{"compound": "tetragonal SrCoZn2Ga (110) surface", "space_group": "P4/mmm", "system": "outermost layer a half-occupied layer of Zn, subsurface SrCoGa", "method": "r²SCAN", "change in distance of the outermost Zn atoms from the slab midplane on relaxation [Å]": -0.45}